Simulation summary

When C₁₄H₈S₆ (P2₁/c, monoclinic) (at 2 gigapascals) is calculated with PET-OMat-S+D3(BJ) (machine-learned potential), the lowest zone-center optical phonon frequency (negative if imaginary) is 14.50 cm^-1. In experiments on unstrained BeO (P63mc), the band gap is 10.6 eV. We ran HSE06 on wurtzite beryllia (P6₃mc, hexagonal) (strained +5.4% in shear between [112̄0] and [11̄00]) and found that its calculated E_gap is 9.5 eV. We ran RPA@PBEsol on ordered FeSn₀.₅Si₀.₅ (P4/mmm, tetragonal) (remark: doubtful: it includes the strain energy of another functional's geometry) and found that its E_f is 0.1 eV/atom. We ran rVV10 on C₄H₆Cl₁₀Si₄ (P1̄, triclinic) (remark: without LO-TO splitting) and found that its highest optical phonon frequency at Γ is 2987 cm^-1. When Al1 La4 N1 O8 Si1 (P2₁/c, monoclinic) is calculated with PBEsol (remark: without LO-TO splitting), the highest optical phonon frequency at Γ is 1045 cm^-1. Experimentally, Al1 Co2 Fe1 (Heusler, Fm-3m) has a saturation moment per atom of 1.3 μB. When Al1 Co2 Fe1 (P4/mmm, tetragonal) is calculated with r2SCAN, the net spin moment is 1.2 Bohr magnetons per atom. We ran PBEsol on Ba2 Bi1 Br1 (R3̄m, rhombohedral) and found that its calculated minimum direct band gap is 0.813 eV. Experimentally, unstrained GeS2 (phase not stated) has a band gap of 3.4 eV. When germanium(IV) sulfide (GeS₂) (P4₂/nmc, tetragonal) (+3% [001] uniaxial strain) is calculated with HSE06+D3, the calculated E_gap is 2.4 eV. We ran LDA on ordered In₀.₅Al₀.₅S (I4̄2d, tetragonal) (remark: doubtful: it includes the strain energy of another functional's geometry) and found that its relative energy vs. the I4/mcm polymorph is 131.8 meV atom⁻¹. We ran evGW@r2SCAN on ordered Si₀.₅Sn₀.₅ (P3̄m1, trigonal) (+2% [112̄0] uniaxial strain) (remark: doubtful) and found that its calculated minimum direct band gap is 0.626 eV. When permingeatite (Cu₃SbSe₄) (-2.25% biaxial strain parallel to (110), zero out-of-plane strain) is calculated with LDA, the electronic density of states near the Fermi level (within about 0.2 eV) is 0.270 states/eV per atom. When Ba1 Ca1 Cl6 In2 (R3, rhombohedral) is calculated with AM05, the E_f is -1.9 eV/atom.